Simulation summary

Task: estimate the HISS result for H at an interstitial site near the interface between (11-20)-oriented 4H-SiC and its SiO2 overlayer (6.8 Å into the 4H-SiC from interface 1, bonded to 1 C + 1 Si at charge +1, bonded to 4 Si at charge -1) (remark: one site in one model; its depth differs with its charge; the same calculation in HSE06 missed its lab check).
Answer: +1/-1 CTL referenced to the 4H-SiC VBM 2.17 eV